First-principles data

Calculations on RbLiTe2 in P6_3/mmc (external pressure of 1.5 GPa) with rSCAN yield a volume of 35 Å³ per atom. With DFT (PBE), we obtain for Mo6C5 in C2/m a volume of 11 Å³ per atom. Calculations on Sn4GeSi3 in Pmm2 ((010) in-plane biaxial strain of -1.2%) with rSCAN yield a volume of 27 Å³ per atom. Calculations on CuFeW2O8 in C2/c with PBE+U yield a volume of 12 Å³ per atom.